Simulation summary

I41/amd HfSiO4(101) on I-42m Ag2ZnSnS4(103) was studied in r2SCAN+rVV10, where its work of separation equals 1.22 J/m², its shortest distance across equals 2.02 Å and its interface dipole equals -0.87 eV.